Computed values

densified SiO2 glass, reaction Si-O + H2O → Si-OH + H-O of one molecule with one Si-O bond, at one 1.62 Å bond picked as typical, with the attacked Si bonded to 4 O, and the leaving O to 2 Si at an angle of 137° to the bond | r2SCAN+rVV10 (remark: not checked against measurements; the glass is a bond-switching model; other bonds change too) | energy of the molecule beside the bond before it reacts (relative to the free gas and the empty glass) -0.46 eV
H-free amorphous silicon oxycarbide with 9 at.% C (Si42C10O64 model), reaction Si-O + H2 → Si-H + H-O of one molecule with one Si-O bond, at one 1.67 Å bond picked for a low transition state, with the attacked Si bonded to 4 O, and the leaving O to 2 Si at an angle of 158° to the bond | r2SCAN on r2SCAN+rVV10 geometries (remark: not checked against measurements; the glass is a bond-switching model) | energy of the molecule beside the bond before it reacts (relative to the free gas and the empty glass) -0.03 eV
silicon-rich hydrogenated amorphous silicon nitride (SiN:H) with 13% H (modelled as Si52N56H16), reaction Si-N + H2O → Si-OH + H-N of one molecule with one Si-N bond, at one 1.75 Å bond picked for a low transition state, with the attacked Si bonded to 3 N and 1 Si, and the leaving N to 1 H and 2 Si at angles of 109° and 123° to the bond | r2SCAN+rVV10 (remark: not checked against measurements; the glass is a bond-switching model) | energy of the molecule beside the bond before it reacts (relative to the free gas and the empty glass) -0.58 eV
borophosphosilicate glass with three B and two P to 14 Si (modelled as Si28B6P4O75), reaction Si-O + NH3 → Si-NH2 + H-O of one molecule with one Si-O bond, at one 1.63 Å bond picked for a low transition state, with the attacked Si bonded to 4 O, and the leaving O to 1 P and 1 Si at an angle of 151° to the bond | r2SCAN on r2SCAN+rVV10 geometries (remark: not checked against measurements; the glass is a bond-switching model) | energy of the molecule beside the bond before it reacts (relative to the free gas and the empty glass) -0.30 eV
Nb2O5 glass, reaction Nb-O + H2O → Nb-OH + H-O of one molecule with one Nb-O bond, at one 1.86 Å bond picked for a low transition state and for a low product, with the attacked Nb bonded to 5 O, and the leaving O to 2 Nb at an angle of 110° to the bond | rev-vdW-DF2 on r2SCAN+rVV10 geometries (remark: not checked against measurements; a learned potential made the glass; other bonds change too; the search is unsure in glasses with a metal; counted from a lower form of the glass) | energy of the molecule beside the bond before it reacts (relative to the free gas and the empty glass) -0.90 eV
HfO2 glass, reaction Hf-O + H2 → Hf-H + H-O of one molecule with one Hf-O bond, at one 1.92 Å bond picked for a low transition state, with the attacked Hf bonded to 7 O, and the leaving O to 2 Hf at an angle of 113° to the bond | r2SCAN+rVV10 (remark: not checked against measurements; a learned potential made the glass; the search is unsure in glasses with a metal) | energy of the molecule beside the bond before it reacts (relative to the free gas and the empty glass) -0.05 eV
carbon-doped oxide (SiCOH) with two CH3 for every three Si (amorphous Si27C18O45H54 model), reaction Si-O + HBr → Si-Br + H-O of one molecule with one Si-O bond, at one 1.63 Å bond picked for a low transition state, with the attacked Si bonded to 3 O and 1 C, and the leaving O to 2 Si at an angle of 140° to the bond | r2SCAN+rVV10 (remark: not checked against measurements; the glass is a bond-switching model) | energy of the molecule beside the bond before it reacts (relative to the free gas and the empty glass) -0.40 eV
Y2Si2O7 glass, reaction Si-O + H2O → Si-OH + H-O of one molecule with one Si-O bond, at one 1.66 Å bond picked as typical, with the attacked Si bonded to 4 O, and the leaving O to 1 Si and 2 Y at angles of 99° and 126° to the bond | r2SCAN+rVV10 (remark: not checked against measurements; a learned potential made the glass; other bonds change too; the search is unsure in glasses with a metal) | energy of the molecule beside the bond before it reacts (relative to the free gas and the empty glass) 0.52 eV
non-crystalline SiCN hydrogenated to 39 at.% H (cell formula Si36N22C28H54), reaction Si-N + CH3OH → Si-OCH3 + H-N of one molecule with one Si-N bond, at one 1.77 Å bond picked as typical, with the attacked Si bonded to 1 N and 3 C, and the leaving N to 3 Si at angles of 113° and 119° to the bond | rev-vdW-DF2 on r2SCAN+rVV10 geometries (remark: not checked against measurements; the glass is a bond-switching model) | energy of the molecule beside the bond before it reacts (relative to the free gas and the empty glass) -0.32 eV
Al2O3 glass, reaction Al-O + NH3 → Al-NH2 + H-O of one molecule with one Al-O bond, at one 1.82 Å bond picked as typical, with the attacked Al bonded to 5 O, and the leaving O to 3 Al at angles of 118° and 132° to the bond | r2SCAN on r2SCAN+rVV10 geometries (remark: not checked against measurements; a learned potential made the glass; other bonds change too; the search is unsure in glasses with a metal) | energy of the molecule beside the bond before it reacts (relative to the free gas and the empty glass) 2.02 eV
Zr2Al2O7 glass, reaction Al-O + H2O → Al-OH + H-O of one molecule with one Al-O bond, at one 1.82 Å bond picked as typical, with the attacked Al bonded to 5 O, and the leaving O to 1 Al and 2 Zr at angles of 108° and 136° to the bond | PBE0-D3(BJ) on r2SCAN+rVV10 geometries (remark: not checked against measurements; a learned potential made the glass; other bonds change too; the search is unsure in glasses with a metal) | energy of the molecule beside the bond before it reacts (relative to the free gas and the empty glass) 0.99 eV
Al2SiO5 glass, reaction Si-O + H2O → Si-OH + H-O of one molecule with one Si-O bond, at one 1.57 Å bond picked for a low transition state, with the attacked Si bonded to 4 O, and the leaving O to 1 Si and 1 Al at an angle of 147° to the bond | r2SCAN+rVV10 (remark: not checked against measurements; a learned potential made the glass; other bonds change too; the search is unsure in glasses with a metal) | energy of the molecule beside the bond before it reacts (relative to the free gas and the empty glass) -1.05 eV
LaAlO3 glass, reaction La-O + NH3 → La-NH2 + H-O of one molecule with one La-O bond, at one 2.79 Å bond picked for a low transition state, with the attacked La bonded to 6 O, and the leaving O to 4 La at angles of 87°, 127° and 130° to the bond | r2SCAN+rVV10 (remark: not checked against measurements; a learned potential made the glass; other bonds change too; the search is unsure in glasses with a metal) | energy of the molecule beside the bond before it reacts (relative to the free gas and the empty glass) -0.92 eV
amorphous organosilicate dielectric (SiCOH) containing one -CH3 group per silicon atom (simulated as Si22C22O33H66), reaction Si-O + HCl → Si-Cl + H-O of one molecule with one Si-O bond, at one 1.63 Å bond picked as typical, with the attacked Si bonded to 3 O and 1 C, and the leaving O to 2 Si at an angle of 133° to the bond | r2SCAN on r2SCAN+rVV10 geometries (remark: not checked against measurements; the glass is a bond-switching model) | energy of the molecule beside the bond before it reacts (relative to the free gas and the empty glass) 0.21 eV
a-SiBCN (8 at.% H, Si28B24N54C8H10 supercell), reaction Si-N + H2 → Si-H + H-N of one molecule with one Si-N bond, at one 1.77 Å bond picked as typical, with the attacked Si bonded to 4 N, and the leaving N to 1 B and 2 Si at angles of 110° and 130° to the bond | r2SCAN+rVV10 (remark: not checked against measurements; the glass is a bond-switching model; this glass's gap and easiest reactions may be those of defects) | energy of the molecule beside the bond before it reacts (relative to the free gas and the empty glass) -0.17 eV
Si44N62H26 supercell representing amorphous SiN:H with 20 at% H, reaction Si-N + H2O → Si-OH + H-N of one molecule with one Si-N bond, at one 1.76 Å bond picked as typical, with the attacked Si bonded to 4 N, and the leaving N to 3 Si at angles of 120° and 122° to the bond | r2SCAN+rVV10 (remark: not checked against measurements; the glass is a bond-switching model) | energy of the molecule beside the bond before it reacts (relative to the free gas and the empty glass) -0.37 eV
organosilicate glass (SiCOH) with CH2 as a quarter of its bridges (modelled as Si32C16O48H32), reaction Si-O + NH3 → Si-NH2 + H-O of one molecule with one Si-O bond, at one 1.62 Å bond picked for a low transition state, with the attacked Si bonded to 4 O, and the leaving O to 2 Si at an angle of 135° to the bond | r2SCAN on r2SCAN+rVV10 geometries (remark: not checked against measurements; the glass is a bond-switching model) | energy of the molecule beside the bond before it reacts (relative to the free gas and the empty glass) 0.01 eV
non-crystalline SiC hydrogenated to 42 at.% H (cell formula Si40C44H60), reaction Si-H + NH3 → Si-NH2 + H2 of one molecule with one Si-H bond, at one 1.5 Å bond picked for a low transition state, with the attacked Si bonded to 1 H and 3 C, and the leaving H to 1 Si | PBE0-D3(BJ) on r2SCAN+rVV10 geometries (remark: not checked against measurements; the glass is a bond-switching model) | energy of the molecule beside the bond before it reacts (relative to the free gas and the empty glass) -0.27 eV
fluorosilicate glass (SiOF) with 7% F (modelled as Si36F8O68), reaction Si-O + HCl → Si-Cl + H-O of one molecule with one Si-O bond, at one 1.6 Å bond picked as typical, with the attacked Si bonded to 3 O and 1 F, and the leaving O to 2 Si at an angle of 136° to the bond | PBE0-D3(BJ) on r2SCAN+rVV10 geometries (remark: not checked against measurements; the glass is a bond-switching model) | energy of the molecule beside the bond before it reacts (relative to the free gas and the empty glass) 0.93 eV
Si2N2O glass, reaction Si-N + NH3 → Si-NH2 + H-N of one molecule with one Si-N bond, at one 1.79 Å bond picked for a low transition state, with the attacked Si bonded to 4 N, and the leaving N to 3 Si at angles of 93° and 156° to the bond | PBE0-D3(BJ) on r2SCAN+rVV10 geometries (remark: not checked against measurements; a learned potential made the glass) | energy of the molecule beside the bond before it reacts (relative to the free gas and the empty glass) -0.49 eV
a-SiOCN (11 at.% H, Si40O40N18C10H14 supercell), reaction Si-N + HCl → Si-Cl + H-N of one molecule with one Si-N bond, at one 1.75 Å bond picked for a low product, with the attacked Si bonded to 2 O and 2 N, and the leaving N to 3 Si at angles of 125° and 126° to the bond | r2SCAN on r2SCAN+rVV10 geometries (remark: not checked against measurements; the glass is a bond-switching model) | energy of the molecule beside the bond before it reacts (relative to the free gas and the empty glass) -0.25 eV
amorphous Si36O75H6 cell representing SiO2 with one OH per six silicon atoms, reaction Si-OH + HF → Si-F + H2O of one molecule with one Si-OH bond, at one 1.61 Å bond picked as typical, with the attacked Si bonded to 4 O, and the leaving O to 1 H and 1 Si at an angle of 124° to the bond | r2SCAN on r2SCAN+rVV10 geometries (remark: not checked against measurements; the glass is a bond-switching model) | energy of the molecule beside the bond before it reacts (relative to the free gas and the empty glass) -0.53 eV
Ta2O5 glass, reaction Ta-O + HF → Ta-F + H-O of one molecule with one Ta-O bond, at one 1.84 Å bond picked as typical, with the attacked Ta bonded to 6 O, and the leaving O to 2 Ta at an angle of 145° to the bond | PBE0-D3(BJ) on r2SCAN+rVV10 geometries (remark: not checked against measurements; a learned potential made the glass; the search is unsure in glasses with a metal) | energy of the molecule beside the bond before it reacts (relative to the free gas and the empty glass) 0.04 eV
HfSiO4 glass, reaction Hf-O + H2O → Hf-OH + H-O of one molecule with one Hf-O bond, at one 2.07 Å bond picked as typical, with the attacked Hf bonded to 6 O, and the leaving O to 3 Hf at angles of 98° and 138° to the bond | r2SCAN on r2SCAN+rVV10 geometries (remark: not checked against measurements; a learned potential made the glass; other bonds change too; the search is unsure in glasses with a metal) | energy of the molecule beside the bond before it reacts (relative to the free gas and the empty glass) -1.04 eV
hydrogenated amorphous carbon (a-C:H) with 36% H (modelled as C96H54), reaction C=C + HF → C(F)-CH of one molecule with one C=C bond, at one 1.35 Å bond picked for a low transition state, with the attacked C bonded to 3 C, and the double bond's other C to 3 C at angles of 109° and 115° to the bond | rev-vdW-DF2 on r2SCAN+rVV10 geometries (remark: not checked against measurements; the glass is a bond-switching model) | energy of the molecule beside the bond before it reacts (relative to the free gas and the empty glass) -0.34 eV
P-doped amorphous SiO2 (PSG) with eight Si atoms for every P atom (simulation cell Si32P4O74), reaction Si-O + NH3 → Si-NH2 + H-O of one molecule with one Si-O bond, at one 1.62 Å bond picked as typical, with the attacked Si bonded to 4 O, and the leaving O to 2 Si at an angle of 131° to the bond | PBE0-D3(BJ) on r2SCAN+rVV10 geometries (remark: not checked against measurements; the glass is a bond-switching model) | energy of the molecule beside the bond before it reacts (relative to the free gas and the empty glass) -0.21 eV
InGaZnO4 glass, reaction In-O + H2O → In-OH + H-O of one molecule with one In-O bond, at one 2.27 Å bond picked as typical, with the attacked In bonded to 6 O, and the leaving O to 2 Ga, 1 Zn and 1 In at angles of 95°, 96° and 96° to the bond | rev-vdW-DF2 on r2SCAN+rVV10 geometries (remark: not checked against measurements; a learned potential made the glass; other bonds change too; the search is unsure in glasses with a metal) | energy of the molecule beside the bond before it reacts (relative to the free gas and the empty glass) 0.43 eV
hydrogenated amorphous silicon (a-Si:H) containing 10% hydrogen (H12Si108 supercell), reaction Si-Si + H2 → Si-H + H-Si of one molecule with one Si-Si bond, at one 2.33 Å bond picked as typical, with the attacked Si bonded to 4 Si, and the leaving Si to 4 Si at angles of 89°, 111° and 134° to the bond | r2SCAN+rVV10 (remark: not checked against measurements; a learned potential made the glass; some cells of the glass have a lower form) | energy of the molecule beside the bond before it reacts (relative to the free gas and the empty glass) -0.13 eV
amorphous Si4O5N2, reaction Si-O + H2O → Si-OH + H-O of one molecule with one Si-O bond, at one 1.62 Å bond picked as typical, with the attacked Si bonded to 4 O, and the leaving O to 2 Si at an angle of 128° to the bond | PBE0-D3(BJ) on r2SCAN+rVV10 geometries (remark: not checked against measurements; a learned potential made the glass) | energy of the molecule beside the bond before it reacts (relative to the free gas and the empty glass) -0.41 eV